Within r2SCAN, RbNaMg2F6 [R3] is found to have an optical permittivity ε_opt of 2.01, a min. optical phonon freq. of 60 cm-1, a highest phonon frequency at Γ with the non-analytical term correction of 556 cm-1 and a Na vibrational wavenumber (in phase with its own images) of 122 cm-1.

SrCuSeF [P4/nmm] was studied in HSE06, where its formation enthalpy equals -2.23 eV/atom.